First-principles data

InAsO4 (space group I4_1/amd)
functional: MS2
conduction-band effective mass: 0.23 m_e

magnesium gallium telluride MgGa2Te4 (space group I-4)
functional: r²SCAN
conduction-band effective mass: 0.43 m_e

ScAg2BO4 (space group I-4)
functional: r²SCAN
conduction-band effective mass: 0.48 m_e

ZnCaSSe (space group P-4m2)
functional: GGA-PBEsol
conduction-band effective mass: 0.22 m_e

indium gallium aluminum phosphide InGaAlP3 (space group P6_3mc)
functional: GGA-PBEsol
remark: doubtful
conduction-band effective mass: 0.13 m_e

Ga2InP2As (space group I-4m2)
functional: LDA
conduction-band effective mass: 0.06 m_e

YWN3 (space group Pm)
functional: GLLB-SC
conduction-band effective mass: 0.45 m_e

BaSrNI (space group P-6m2)
functional: GLLB-SC
conduction-band effective mass: 0.66 m_e

chromium aluminum sulfide CrAlS3 (space group Cmc2_1)
functional: rVV10
conduction-band effective mass: 1.04 m_e

ZnCd3S3Te (space group R3m)
functional: r²SCAN
conduction-band effective mass: 0.14 m_e

CuGePO (space group R3m)
functional: r²SCAN
conduction-band effective mass: 0.19 m_e

Be3Mg3Se4Te2 (space group P3m1)
functional: r2SCAN+SOC
conduction-band effective mass: 0.24 m_e